Calculated properties

Formula	Symmetry	System	Functional	Result	observed
In3PAs2	I-4m2	(100) surface, 6.4 Å film	HSE06	electron affinity 4.29 eV	-
ordered Hf0.5Ti0.5Si	P21/m	(010) surface, 7.4 Å thick	optB86b-vdW	density of states within about 0.2 eV of the Fermi level 0.615 states/eV per atom	-
TiNb2Al9	C2/m	(100) surface, 6.8 Å thick	LDA	surface energy 1.93 J/m2	-
Au5Sb	R32	Ge_Sb, 1 in every 4 substituted	GGA-PBEsol	lattice constant a 5.122 Å; lattice constant c 14.13 Å; mean distance from the doped site to its 12 nearest neighbours 2.897 Å; change in volume per atom -1.579 %	-
cubic BaF2	Fm-3m	(111) surface, 14.4 Å film	GGA-PBE	mean distance to the nearest neighbour 2.685 Å; distance between the film's outermost nuclei 12.47 Å; shortest distance between two atoms 2.673 Å	-
Hf3CN2	P2/m	H_N (site 1 of 3), 1 in every 8 substituted	GGA-PBEsol	density of states within about 0.4 eV of the Fermi level 0.250 states/eV per atom	-
AgPS3	C2/m	S_Ag[0], calculated in a cell of 30 atoms	MS2	net spin moment of the cell 1 μB; largest spin moment on one atom 0.212 μB	-
ordered Ta0.5Nb0.5Ru	P4/mmm	W_Ta, 1 in every 8 substituted	r²SCAN	density of states within about 0.4 eV of the Fermi level 0.793 states/eV per atom	-
W2S3Se	Cm	sheet, 1 layer	GGA-PBEsol	calculated band gap 1.87 eV	-
Tl2O	R-3m	sheet, 1 layer	HSE06	ionization energy 5.18 eV	-
ordered Mg0.5Cd0.5ZrNi2In	Amm2	-	PET-OMat-S (machine-learned potential)	bulk modulus 101 GPa	-
Ta (tantalum metal)	Im-3m	(110) surface, 11.7 Å thick	rSCAN	work function 4.92 eV	work function 4.73 eV (bcc, single crystal, (110) face)